Computed values

Task: estimate the PBEsol + Boltzmann transport with a constant mean free path result for nickel copper antimonide (NiCuSb2) in No. 164 (r2SCAN-relaxed structure) (remark: the same calculation in r2SCAN missed its lab check; the mean Hall coefficient's sign depends on the scattering that is assumed).
Answer: weak-field ordinary Hall coefficient at 295 K with the magnetic field along the a axis 0.829 ×10⁻¹⁰ m³/C, ordinary part of the weak-field Hall coefficient at 295 K for H//c (RH < 0 if electron-like) 1.25 ×10⁻¹⁰ m³/C and orientationally averaged weak-field ordinary Hall coefficient at 295 K 0.968 ×10⁻¹⁰ m³/C

Q: What does rev-vdW-DF2 give for atomic H adsorbed on Mo(110) precovered with 5.3 Br per nm² (1.12 nm² cell)?
A: The d_min(H–Mo), adsorbate H to surface Mo is 1.88 angstrom.

Q: What does DFT (PBEsol) give for o-RuScSi (r2SCAN-relaxed structure, b < a < c)?
A: The Sharvin conductance per unit area through the (111) plane is 0.599 ×10¹⁵ S/m².

Task: estimate the ωB97M-V//r2SCAN+rVV10 result for the reaction Ga(CH3)* + 2 F* → Ga vacancy + GaF2(CH3)(g) at a top Ga atom (originally bonded to 3 F and 2 O) on fluorinated β-Ga2O3(010), with 11.6 F per nm² (1.37 nm² cell) (remark: not checked against measurements; the surface is metastable, as it has a lower form).
Answer: energy change on desorption of the etch product 4.38 eV